DFT results

| Compound | Symmetry | Theory | Theoretical least direct gap [eV] |
|---|---|---|---|
| trigonal Cs2LiCoCl6 | P-3m1, trigonal | DFT-r2SCAN | 2.00 |